crystal	case	method	remark	⁹¹Zr isotropic hyperfine coupling constant [MHz]
monoclinic ZrO2	Sr_{Zr}-C_{O} associate, charge +1, spin 1/2, on the O site with 3 Zr at a mean 2.09 Å, about C1 symmetry, nucleus: Zr with 7 O at 2.02 to 2.42 Å and 1 C at 2.77 Å, 2.77 Å from the atom with the most spin	r2SCAN on HSE06 geometries	this charge is never the stable one; the isotropic part is numerically unsure by about 3 MHz; the isotropic part lacks core polarization; in a test radical the isotropic part was over 25% off the all-electron value	6.72